* the reaction C2* → 2 C* on Ni(111): r2SCAN+rVV10//rev-vdW-DF2 (remark: the same calculation in rev-vdW-DF2 missed its lab check) Ea from the adsorbed reactant 1.79 eV
* the reaction HCOOH* → CHOH* + O* on Ir(111) precovered with 11.6 F per nm², 1.03 nm² cell: rev-vdW-DF2 (remark: this method missed its lab check on clean surfaces' barriers) Ea from the adsorbed reactant 1.78 eV, activation energy of the reverse reaction from the separately adsorbed products 1.42 eV, transition-state energy relative to that on the clean surface, both referenced to the gas phase -0.09 eV
* reaction MoH2(EtCp)2* → MoH2(cyclo[C(CHCH3)CHCHCHCH])(EtCp)* + H* on Mo(110): r2SCAN+rVV10//rev-vdW-DF2 (remark: the same calculation in rev-vdW-DF2 missed its lab check; it probably has a faster way to split) Ea from the adsorbed reactant 0.30 eV, ETS relative to the gas-phase reactant -4.93 eV
* CH₂(ads) → CH(ads) + H(ads) on Si-terminated PtSi(011) (axes b < a < c): RPBE//rev-vdW-DF2 Ea from the adsorbed reactant 1.83 eV
* the reaction CH3NH* → CH3* + NH* on Ru/Si-terminated CsCl-type RuSi(110): RPBE//rev-vdW-DF2 Ea from the adsorbed reactant 1.93 eV
* cyclo[CH₂CH₂CH₂CH₂CHCH](a) → cyclo[CH₂CH₂CH₂CHCHCH](a) + H(a) step on a RuAl(100) slab with Al termination: rev-vdW-DF2 (remark: this method missed its lab check) Ea from the adsorbed reactant 0.77 eV, ETS relative to the gas-phase reactant -0.08 eV
* SiBr₂Cl₂* → SiBr₂Cl* + Cl* on the Mo/Si-terminated (110) surface of tetragonal MoSi₂: RPBE//rev-vdW-DF2 (remark: the barrier may be too low, as DFT didn't follow the whole path) Ea from the adsorbed reactant 0.34 eV, ETS relative to the gas-phase reactant -0.42 eV
* the reaction AlH2(N(CH3)2)* → AlH(N(CH3)2)* + H* on Al/Rh-terminated RhAl(110): RPBE//rev-vdW-DF2 Ea from the adsorbed reactant 0.03 eV, ETS relative to the gas-phase reactant -2.50 eV
* the reaction HCN* → CH* + N* on Rh(111): r2SCAN+rVV10//rev-vdW-DF2 (remark: the same calculation in rev-vdW-DF2 missed its lab check; the slab's lower magnetic state isn't used) Ea from the adsorbed reactant 0.87 eV, ETS relative to the gas-phase reactant -0.92 eV
* the reaction CHCHCHCHC* → CHCHCH* + CHC* on Al/Ni-terminated NiAl(110): rev-vdW-DF2 (remark: this method missed its lab check) Ea from the adsorbed reactant 1.30 eV
* CH₂OH(a) → HCHO(a) + H(a) on the Al-terminated (001) face of θ-CuAl₂: RPBE//rev-vdW-DF2 Ea from the adsorbed reactant 0.57 eV
* reaction Ru(dmbd)(CO)3* → Ru(CO)3* + dmbd* on Ru(0001) precovered with 7.5 H per nm², 1.59 nm² cell, dmbd: 2,3-dimethylbutadiene: r2SCAN+rVV10//rev-vdW-DF2 (remark: the same calculation in rev-vdW-DF2 missed its lab check on clean surfaces' barriers; a ligand is bound by another atom than usual; DFT didn't follow the whole path) Ea from the adsorbed reactant 1.42 eV
* reaction Al(CH3)2(Cp)* → Al(CH3)2* + (Cp)* on Al/Co-terminated CoAl(110): r2SCAN+rVV10//rev-vdW-DF2 (remark: the same calculation in rev-vdW-DF2 missed its lab check; a lower path, on which other bonds change too, may exist; the slab's lower magnetic state isn't used; further bonds break past the saddle) Ea from the adsorbed reactant 0.20 eV, ETS relative to the gas-phase reactant -2.21 eV
* CH₃OH(a) → CH₃O(a) + H(a) on the W(110) facet: r2SCAN+rVV10//rev-vdW-DF2 (remark: the same calculation in rev-vdW-DF2 missed its lab check) Ea from the adsorbed reactant 0.31 eV, ETS relative to the gas-phase reactant -0.74 eV
* SiCl₂I₂_ads → SiCl₂I_ads + I_ads on silicon-terminated Mo₃Si(110): RPBE//rev-vdW-DF2 (remark: the barrier may be too low, as DFT didn't follow the whole path; the saddle is mainly another motion than the bond's breaking) Ea from the adsorbed reactant 0.17 eV, ETS relative to the gas-phase reactant -0.43 eV
* CH₃CCH* dissociation to CH₃C* + CH* on Si-terminated TiSi₂ (C54) (111): optB88-vdW//rev-vdW-DF2 (remark: the same calculation in rev-vdW-DF2 missed its lab check) Ea from the adsorbed reactant 1.34 eV, ETS relative to the gas-phase reactant -0.99 eV